Calculations on orthorhombic dibarium silicide [Pnma] with DFT-r2SCAN yield a calculated direct band gap of 0.16 eV.